Simulation summary

[DFT-LDA] antipolar Pbca-HfO2 with 6.25% of the host cations replaced by magnesium and 12.5% by niobium, zero stress, one Hf26Nb4Mg2O64 special quasirandom structure (SQS) (remark: not checked against measurements): energy relative to the polar Pca21 phase = -13.2 meV per formula unit
[HSE06 hybrid DFT] zinc-blende GaAs (F-43m), Pt on Ga's site, charge -2, spin 1/2, about Cs symmetry, nucleus: As with 1 Pt at 2.42 Å and 3 Ga at 2.43 to 2.44 Å, 2.42 Å from the atom with the most spin (remark: the isotropic part lacks core polarization; in a test radical the isotropic part was over 25% off the all-electron value): principal ⁷⁵As hyperfine value (smallest in size) = 411 MHz, principal ⁷⁵As hyperfine value (middle in size) = 413 MHz, principal ⁷⁵As hyperfine value (largest in size) = 547 MHz
[HSE06-D3(BJ)//r2SCAN+rVV10] hydroxylated α-Al2O3(1-102), with 4.1 terminal OH and 4.1 bridging OH per nm², reaction O-H* + TiCl4 → O-TiCl3* + HCl (first ligand exchange), calculated in a cell of 1.22 square nanometers: calculated gap of the thin slab with its surface states (before the step) = 6.15 eV, highest occupied level of the slab (before the step, relative to vacuum) = -7.38 eV, lowest unoccupied level of the slab (before the step, relative to vacuum) = -1.23 eV
[DFT (PBEsol)] tetragonal P42/nmc HfO2 with Y substituting 12.5% of the cation sites and charge-compensating vacancies on 3.12% of the O sites, epitaxially strained to the (001) plane of the polar phase at +2% biaxial strain, in its own lowest-energy orientation, single Hf28Y4O62 SQS (remark: not checked against measurements; the tetragonal cell is distorted, and is tetragonal only on average): mean optical permittivity = 4.88